DFT results

MACE-MPA-0 (machine-learned potential) predicts that Mg4Pt2GaSi (space group P-6m2) has a formation energy per atom of -0.64 eV/atom. HSE06 gives Ru2NiAl2 (space group I4mm) a calculated band-gap energy of 0.00 eV. HSE06 predicts that neutral B_{i} in Au14ZnIn (space group P4/mmm) (vs. pure elements, 32 atoms/cell) (remark: doubtful: it includes the strain energy of another functional's geometry) has a formation energy E_f of 2.03 eV. PET-OMat-S (machine-learned potential) predicts that the (010) surface of Pb6Se5Te (space group C2/m) (6.5 Å film) has a surface energy γ of 0.50 J/m^2. PBEsol gives As_{Ni} in Ni3Sn-type Ni3In (1 out of 18) (remark: doubtful) a net spin magnetization integrated over the cell of 0.000 Bohr magnetons. HSE06 gives the (001) surface of Ca2CdO3 (space group Immm) (20.0 Å film) an average nearest-neighbour interatomic distance of 2.326 Å, a vertical distance between the film's topmost and bottommost nuclei of 18.23 Å and a shortest nearest-neighbor distance of 2.240 Å. r2SCAN gives ZrRuAl(100) (space group Cmcm) (6.1 Å thin film) an average DOS within approximately ±0.2 eV of the Fermi level of 0.683 states/eV per atom. HSE06 predicts that Nb3WSeTe7 (space group Cm) has an average DOS within approximately ±0.4 eV of the Fermi level of 0.511 states/eV per atom. vdW-DF-C09 predicts that Hf_{Bi} in Na2InBiI6 (space group R3) (1 out of 4) (remark: doubtful: it includes the strain energy of another functional's geometry) has an energy of substitution of -1.01 eV. r2SCAN+D3(BJ)-ATM predicts that ordered Sr0.5Ca0.5O(110) (space group P4/mmm) (7.4 Å thin film) has a surface energy γ of 0.76 J/m^2. PBEsol gives Y4RhNi(001) (space group C2/c) (10.1 Å thin film) a work function φ of 3.03 eV. r2SCAN gives neutral Nb_{W} (next to 2 Nb and 6 W) in NbW5Mo2 (space group C2/m) (vs. pure elements, 24 atoms/cell) a formation energy E_f of -0.16 eV. HSE06 gives In5AlAs2P4 (space group P1) a P–neighbour distance averaged over the 4 closest atoms of 2.533 Å. HSE12s predicts that As_{P} in SrFe2P4 (space group I4/mmm) (1 out of 16) (remark: doubtful: the cells may differ in a second way, such as a distortion that only some of them made, so their differences needn't come from the stated change) has an average DOS within approximately ±0.4 eV of the Fermi level of 0.215 states/eV per atom. OFR2 predicts that B substituting for C in Ti2C (space group I41/amd) (1 in 8) has an average DOS within approximately ±0.4 eV of the Fermi level of 0.568 states/eV per atom. PBEsol predicts that ordered Sn0.5Ge0.5Se0.5Te0.5 (space group Cc) has a softest optical mode frequency at q = 0 (negative if unstable) of 41.99 cm-1. r2SCAN predicts that Fe2Pd8Sb(100) (space group C2/m) (6.7 Å thin film) has a magnetic moment of 0.80 μB/atom. HSE06 gives neutral v_{Mo} (site 1 of 2) in ordered W0.5Mo2.5Al (space group P-4m2) (32-site supercell) an average DOS within approximately ±0.4 eV of the Fermi level of 0.391 states/eV per atom. r2SCAN+rVV10 predicts that PbTe2(001) (space group Pa-3) (11.4 Å thin film) has an ionization energy of 4.39 eV. PET-OMat-S (machine-learned potential) predicts that neutral Ca_{Pt} (13-fold site) in Ba2CaPt7B2 (space group C2/m) (vs. pure elements, 36 atoms/cell) has a formation energy E_f of 1.65 eV. MS-PBEl gives ordered Cd0.5Hg0.5S0.25Se0.75(11-20) (space group P3m1) (10.7 Å thin film) an electron affinity χ of 4.41 eV. r2SCAN gives a neutral Sc vacancy (9-fold site) in Sc2Zr2BiAs (space group I4mm) (30-atom cell) an average outward displacement of the defect's nearest neighbors of 0.003 Å and a largest displacement magnitude among host-lattice atoms of 0.119 Å. PBEsol+SOC predicts that UNi2P2(100) (space group I4/mmm) (5.6 Å thin film) (remark: doubtful) has a surface energy γ of 2.08 J/m^2. HSE06 predicts that the (010) surface of RbNa4I5 (space group C2/m) (6.9 Å film) has an electron affinity χ of 2.04 eV.